Calculated properties

TiSi4C5 [I-4m2, #119] was studied in r2SCAN, where its ΔEf equals -0.3 eV per atom.